Crystal; Symmetry; Functional; Bulk elastic modulus [GPa]
ZrAlSe; P4/nmm; SevenNet-0 (machine-learned potential); 84
Ta4NbW5; P4/mmm; PET-OMAD-S (machine-learned potential); 229